the reaction SiH2Br2* → SiHBr2* + H* on Mo(111) / r2SCAN+rVV10//rev-vdW-DF2 (remark: the same calculation in rev-vdW-DF2 missed its lab check; it probably has a faster way to split; the saddle is mainly another motion than the bond's breaking; further bonds break past the saddle) / barrier height from the adsorbed reactant to the transition state 0.02 eV / transition-state energy referenced to the vapor-phase reactant -0.99 eV
CHCCHCC(ads) → CCHCC(ads) + CH(ads) on Ru(0001) / RPBE//rev-vdW-DF2 / barrier height from the adsorbed reactant to the transition state 1.24 eV